Calculated properties

Within DFT-r2SCAN, an O atom (bonded to 1 In and 2 Ga; 2.65 Å from the defect) at an O vacancy (charge 0; the missing O was bonded to 3 In; nearest metals In at 1.9 Å, In at 2.1 Å, In at 2.4 Å, Ga at 3.3 Å and Ga at 3.6 Å) in amorphous InGaZnO4 of low density (4.75 g/cm³) (remark: such values missed their lab check; a learned potential made the glass) is found to have a ¹⁷O C_Q of 5.33 MHz and a η (EFG) of 0.59.